First-principles data

crystal, symmetry, system, theory, remark, result
rhombohedral Li2TeBr6, "R-3, rhombohedral", -, DFT-LDA, -, elastic constant C33 41.92 GPa; elastic constant C44 13.96 GPa; highest zone-centre vibration of the computed cell 320.2 cm⁻¹; Poisson's ratio (Hill average) 0.274
monoclinic W4Nb3Mo, "Cm, monoclinic", +0.75% biaxial strain in the (001) plane, PET-MAD-S 1.6 (machine-learned potential), without LO-TO splitting, highest zone-center phonon 226 cm⁻¹